First-principles data

| Formula | Case | Functional | Remark | Initial-state contribution to the O 1s binding energy shift from the average over O atoms in the defect-free film [eV] | Initial-state O 1s core-level binding energy shift relative to the same atom in the defect-free structure [eV] |
|---|---|---|---|---|---|
| low-density a-InGaZnO4 model with ρ = 4.75 g·cm⁻³ | O atom (bonded to 1 In and 2 Zn; 3.43 Å from the defect) at an O vacancy (charge 0; the missing O was bonded to 1 In, 1 Ga and 1 Zn; nearest metals In at 1.5 Å, Zn at 1.7 Å, Ga at 2.7 Å, Zn at 2.9 Å and Zn at 3.5 Å) | r2SCAN | not checked against measurements; a learned potential made the glass; includes a lasting rearrangement of the glass; with the core hole its sign may differ | -0.49 | -0.42 |